Q: What does r2SCAN give for MgPtO$_3$ (space group R$\bar{3}$)?
A: The E$_f$ is -1.6 eV atom⁻¹.

Q: What does r²SCAN+U give for Fe$_3$O$_2$(O$_2$)$_3$ (space group R$\bar{3}$m)?
A: The E$_f$ is -0.9 eV atom⁻¹.